Calculated properties

With HSE06@PBE, we obtain for low cristobalite (SiO₂) (under biaxial strain of +2% in the (100) plane, other dimensions fixed) a computed E_gap of 7.35 eV. As measured, unstrained SiO2 (hexagonal, P3121) has a band gap of 8.9 eV (direct).
Calculations on a 2D sheet of WVSe₄ with r2SCAN+rVV10 yield a computed E_gap of 0.00 eV.